## orthorhombic Sn2PbBaO6 [Amm2, no. 38], (001) plane strained biaxially by -1%
r2SCAN results
remark: doubtful
harmonic mean of the directional hole effective masses: 1.407 mₑ